Q: What does PBE0-D3(BJ)/SMD//B3LYP-D4 give for the aqueous cleavage of the Al-N bond of Al(OH)2(H2O)-NHAl(OH)2(H2O) (a cluster model of AlN) by water (helped by NH3) (3 further explicit waters, etchant at 1 mol/L, hydrolysis) (remark: this method missed its lab check; includes the metal's uptake of water; the metal may hold too few waters; forms with a further bridge, which can be much lower, were left out)?
A: The Gibbs energy of the reactant complex relative to the separated reactants (25 °C) is -30.4 kJ/mol, the Gibbs energy of the transition state relative to the separated reactants (Al-N breaks and H transfer, 25 °C) is 25.6 kJ/mol and the Gibbs energy of the product complex relative to the separated reactants (25 °C) is -67.8 kJ/mol.

Task: estimate the PBE0-D3(BJ)/SMD//B3LYP-D4 result for H3PO4-induced Ti–O bond scission in Ti(OH)3-OSi(OH)3 (a cluster representing titanium silicate) in water (pathway with the entering group first bound to the metal, at 1 M etchant with 3 more explicit waters) (remark: this method missed its lab check; includes the metal's uptake of water; the metal may hold too few waters; forms with a further bridge, which can be much lower, were left out).
Answer: Gibbs energy of the reactant complex relative to the separated reactants (25 °C) -12.5 kJ/mol, Gibbs energy of the first transition state relative to the separated reactants (Ti-O forms, 25 °C) -6.1 kJ/mol, Gibbs energy of the first intermediate relative to the separated reactants (with the bond whole and a new group other than water on the metal, 25 °C) -27.9 kJ/mol, Gibbs energy of the second transition state relative to the separated reactants (H transfer, 25 °C) 6.9 kJ/mol, Gibbs energy of the second intermediate relative to the separated reactants (with the bond whole and a new group other than water on the metal, 25 °C) -0.2 kJ/mol and Gibbs energy of the third transition state relative to the separated reactants (Ti-O breaks, 25 °C) 4.7 kJ/mol

Task: estimate the PBE0-D3(BJ)/SMD//B3LYP-D4 result for the aqueous Si(OH)3-SnH3 + HF2⁻ reaction (Si–Sn cleavage, SiGeSn cluster model) (3 additional explicit water molecules, 1 M etchant, associative mechanism) (remark: this method missed its lab check).
Answer: Gibbs energy of the reactant complex relative to the separated reactants (25 °C) 7.7 kJ/mol, Gibbs energy of the first transition state relative to the separated reactants (Si-F forms, 25 °C) 46.1 kJ/mol, Gibbs energy of the first intermediate relative to the separated reactants (adduct, 25 °C) 27.2 kJ/mol, Gibbs energy of the second intermediate relative to the separated reactants (with the bond broken and a new group on the center, 25 °C) -29.4 kJ/mol, Gibbs energy of the third transition state relative to the separated reactants (H transfer, 25 °C) -13.3 kJ/mol and Gibbs energy of the product complex relative to the separated reactants (25 °C) -81.2 kJ/mol

Q: What does r2SCAN-D4/SMD//B3LYP-D4 give for the reaction of SiF3–OSiF3 (model compound for SiO2) with HF and the H3O⁺ ion that cleaves the Si–O linkage in water (reactants plus 3 explicit H2O, preformed etchant complex conc. 1 M, associative mechanism) (remark: this method missed its lab check)?
A: The Gibbs energy of the reactant complex relative to the separated reactants (25 °C) is 31.4 kJ/mol, the Gibbs energy of the first intermediate relative to the separated reactants (adduct, 25 °C) is 17.6 kJ/mol, the Gibbs energy of the second transition state relative to the separated reactants (Si-O forms, 25 °C) is 28.7 kJ/mol, the Gibbs energy of the second intermediate relative to the separated reactants (adduct, 25 °C) is 21.9 kJ/mol, the Gibbs energy of the third transition state relative to the separated reactants (H transfer, 25 °C) is 32.3 kJ/mol and the Gibbs energy of the third intermediate relative to the separated reactants (adduct, 25 °C) is 27.0 kJ/mol.

Q: What does ωB97M-V/C-PCM//B3LYP-D4 give for breaking of the Hf–O bond in the HfO2 model compound Hf(OH)3-OHf(OH)3 by ethanoic acid under aqueous conditions (pathway with the entering group first bound to the metal, at 1 M etchant with 3 more explicit waters) (remark: this method missed its lab check; includes the metal's uptake of water; the metal may hold too few waters; forms with a further bridge, which can be much lower, were left out)?
A: The Gibbs energy of the reactant complex relative to the separated reactants (25 °C) is -131.4 kJ/mol, the Gibbs energy of the first transition state relative to the separated reactants (Hf-O forms, 25 °C) is -105.1 kJ/mol, the Gibbs energy of the first intermediate relative to the separated reactants (with the bond whole and a new group other than water on the metal, 25 °C) is -188.3 kJ/mol, the Gibbs energy of the second intermediate relative to the separated reactants (with the bond whole and a new group other than water on the metal, 25 °C) is -127.6 kJ/mol, the Gibbs energy of the third transition state relative to the separated reactants (Hf-O breaks, 25 °C) is -119.9 kJ/mol and the Gibbs energy of the product complex relative to the separated reactants (25 °C) is -134.0 kJ/mol.

Q: What does PBE0-D3(BJ)/SMD//B3LYP-D4 give for the cleavage of the Ge–Ge bond in GeH2F-GeH3 (Ge cluster model) by HF in aqueous solution (3 additional explicit water molecules, 1 M etchant, associative mechanism) (remark: this method missed its lab check)?
A: The Gibbs energy of the reactant complex relative to the separated reactants (25 °C) is 23.9 kJ/mol, the Gibbs energy of the intermediate relative to the separated reactants (adduct, 25 °C) is 47.2 kJ/mol, the Gibbs energy of the second transition state relative to the separated reactants (Ge-Ge breaks and H transfer, 25 °C) is 139.2 kJ/mol and the Gibbs energy of the product complex relative to the separated reactants (25 °C) is 27.3 kJ/mol.

Task: estimate the PBE0-D3(BJ)/SMD//B3LYP-D4 result for acidic Si–O hydrolysis (cluster: Si(OSiH3)2(OH)-OSiH3, model for: SiO2, etchant: aq. H3O⁺) (3 additional explicit water molecules, 1 M etchant, associative mechanism) (remark: this method missed its lab check; probably too high, as the hydronium must stay beside the bond).
Answer: Gibbs energy of the reactant complex relative to the separated reactants (25 °C) 30.0 kJ/mol, Gibbs energy of the first transition state relative to the separated reactants (Si-O forms, 25 °C) 90.5 kJ/mol, Gibbs energy of the first intermediate relative to the separated reactants (adduct, 25 °C) 86.6 kJ/mol, Gibbs energy of the third transition state relative to the separated reactants (Si-O breaks and H transfer, 25 °C) 86.5 kJ/mol and Gibbs energy of the product complex relative to the separated reactants (25 °C) 49.3 kJ/mol

Task: estimate the r2SCAN-D4/SMD//B3LYP-D4 result for rupture of the silicon–carbon bond of the low-k organosilicate model compound Si(OH)F2-CH3 by HF in an aqueous medium (3 additional explicit water molecules, 1 M etchant, associative mechanism) (remark: this method missed its lab check).
Answer: Gibbs energy of the reactant complex relative to the separated reactants (25 °C) 19.2 kJ/mol, Gibbs energy of the first transition state relative to the separated reactants (Si-F forms and 2 H transfers, 25 °C) 52.2 kJ/mol, Gibbs energy of the intermediate relative to the separated reactants (adduct, 25 °C) 26.2 kJ/mol, Gibbs energy of the second transition state relative to the separated reactants (Si-C breaks and 2 H transfers, 25 °C) 130.4 kJ/mol and Gibbs energy of the product complex relative to the separated reactants (25 °C) -68.2 kJ/mol

Task: estimate the r2SCAN-D4/SMD//B3LYP-D4 result for the reaction in water of the OH⁻ anion with the silicon nitride model compound Si(NH2)(OH)2-NHSiH3 to break the Si–N bond (3 additional explicit water molecules, 1 M etchant, associative mechanism) (remark: this method missed its lab check).
Answer: Gibbs energy of the reactant complex relative to the separated reactants (25 °C) -6.8 kJ/mol, Gibbs energy of the first transition state relative to the separated reactants (Si-O forms, 25 °C) 42.0 kJ/mol, Gibbs energy of the first intermediate relative to the separated reactants (adduct, 25 °C) 15.6 kJ/mol, Gibbs energy of the second transition state relative to the separated reactants (H transfer, 25 °C) 25.8 kJ/mol, Gibbs energy of the second intermediate relative to the separated reactants (adduct, 25 °C) 0.9 kJ/mol and Gibbs energy of the third transition state relative to the separated reactants (H transfer, 25 °C) -2.6 kJ/mol

Task: estimate the ωB97M-V/C-PCM//B3LYP-D4 result for the scission by HF(aq) with HCl(aq) of the Si–N bond in the Si(OH)3-NH2 cluster model of SiN_x (reactants plus 3 explicit H2O, preformed etchant complex conc. 1 M, associative mechanism) (remark: this method missed its lab check).
Answer: Gibbs energy of the reactant complex relative to the separated reactants (25 °C) -36.5 kJ/mol, Gibbs energy of the first transition state relative to the separated reactants (Si-F forms and H transfer, 25 °C) -21.0 kJ/mol, Gibbs energy of the intermediate relative to the separated reactants (adduct, 25 °C) -56.0 kJ/mol, Gibbs energy of the second transition state relative to the separated reactants (Si-N breaks, 25 °C) -46.3 kJ/mol and Gibbs energy of the product complex relative to the separated reactants (25 °C) -126.0 kJ/mol

Q: What does r2SCAN-D4/SMD//B3LYP-D4 give for the aqueous Si-Si bond oxidation reaction Si(SiH3)2(OH)-SiH3 + H2O2 (cluster model of silicon) (no further explicit waters, etchant at 1 mol/L, one-step oxidation) (remark: this method missed its lab check)?
A: The Gibbs energy of the reactant complex relative to the separated reactants (25 °C) is 19.7 kJ/mol and the Gibbs energy of the product complex relative to the separated reactants (25 °C) is -500.9 kJ/mol.

Q: What does PBE0-D3(BJ)/SMD//B3LYP-D4 give for the aqueous B(OH)2-NHSiH3 + OH⁻ reaction (B–N cleavage, SiBN cluster model) (3 additional explicit water molecules, 1 M etchant, associative mechanism) (remark: this method missed its lab check)?
A: The Gibbs energy of the reactant complex relative to the separated reactants (25 °C) is 1.9 kJ/mol, the Gibbs energy of the first transition state relative to the separated reactants (B-O forms and H transfer, 25 °C) is 58.8 kJ/mol, the Gibbs energy of the first intermediate relative to the separated reactants (adduct, 25 °C) is 17.9 kJ/mol, the Gibbs energy of the second transition state relative to the separated reactants (H transfer, 25 °C) is 32.5 kJ/mol, the Gibbs energy of the second intermediate relative to the separated reactants (adduct, 25 °C) is 32.0 kJ/mol and the Gibbs energy of the third transition state relative to the separated reactants (B-N breaks, 25 °C) is 34.2 kJ/mol.

Task: estimate the PBE0-D3(BJ)/SMD//B3LYP-D4 result for the aqueous cleavage of the B-N bond of B(OH)2-NHB(NH2)2 (a cluster model of boron nitride) by acid hydrolysis with H3O⁺ (3 additional explicit water molecules, 1 M etchant, associative mechanism) (remark: this method missed its lab check).
Answer: Gibbs energy of the reactant complex relative to the separated reactants (25 °C) -12.5 kJ/mol, Gibbs energy of the first transition state relative to the separated reactants (B-O forms, 25 °C) 38.4 kJ/mol, Gibbs energy of the first intermediate relative to the separated reactants (adduct, 25 °C) 10.7 kJ/mol, Gibbs energy of the second transition state relative to the separated reactants (H transfer, 25 °C) 15.1 kJ/mol, Gibbs energy of the second intermediate relative to the separated reactants (adduct, 25 °C) 12.5 kJ/mol and Gibbs energy of the product complex relative to the separated reactants (25 °C) -34.4 kJ/mol

Task: estimate the ωB97M-V/SMD//B3LYP-D4 result for the aqueous oxidation of the Si-Si bond of Si(OH)-Si at a corner of a ten-atom cage cut from silicon and capped with H, as on a (111) face (a cluster model of silicon) by peracetic acid (3 further explicit waters, etchant at 1 mol/L, multistep oxidation) (remark: this method missed its lab check).
Answer: Gibbs energy of the reactant complex relative to the separated reactants (25 °C) 16.7 kJ/mol, Gibbs energy of the first transition state relative to the separated reactants (Si-O forms and 2 H transfers, 25 °C) 73.8 kJ/mol, Gibbs energy of the intermediate relative to the separated reactants (adduct, 25 °C) 72.6 kJ/mol, Gibbs energy of the second transition state relative to the separated reactants (Si-O forms, Si-Si breaks and O-O breaks, 25 °C) 88.8 kJ/mol and Gibbs energy of the product complex relative to the separated reactants (25 °C) -486.5 kJ/mol

Q: What does ωB97M-V/SMD//B3LYP-D4 give for the acidic hydrolysis of Si(OH)3-OH at the Si-O bond by H3O⁺ in aqueous solution (3 additional explicit water molecules, 1 M etchant, associative mechanism) (remark: this method missed its lab check; probably too high, as the hydronium must stay beside the bond)?
A: The Gibbs energy of the reactant complex relative to the separated reactants (25 °C) is 31.2 kJ/mol, the Gibbs energy of the first transition state relative to the separated reactants (Si-O forms and H transfer, 25 °C) is 67.1 kJ/mol, the Gibbs energy of the intermediate relative to the separated reactants (adduct, 25 °C) is 63.7 kJ/mol, the Gibbs energy of the second transition state relative to the separated reactants (Si-O breaks and H transfer, 25 °C) is 66.4 kJ/mol and the Gibbs energy of the product complex relative to the separated reactants (25 °C) is 29.5 kJ/mol.

Q: What does LC-ωPBE-D3(BJ)/SMD//B3LYP-D4 give for Si–H bond rupture in aqueous medium with F⁻ as the etching species (SiGe represented by the cluster Si(GeH3)F2–H) (3 additional explicit water molecules, 1 M etchant, associative mechanism) (remark: this method missed its lab check)?
A: The Gibbs energy of the reactant complex relative to the separated reactants (25 °C) is 46.7 kJ/mol, the Gibbs energy of the first intermediate relative to the separated reactants (adduct, 25 °C) is -5.8 kJ/mol, the Gibbs energy of the second transition state relative to the separated reactants (Si-O forms and Si-F breaks, 25 °C) is 56.2 kJ/mol, the Gibbs energy of the second intermediate relative to the separated reactants (adduct, 25 °C) is 26.7 kJ/mol, the Gibbs energy of the third transition state relative to the separated reactants (Si-F forms, 25 °C) is 68.0 kJ/mol and the Gibbs energy of the third intermediate relative to the separated reactants (adduct, 25 °C) is 21.0 kJ/mol.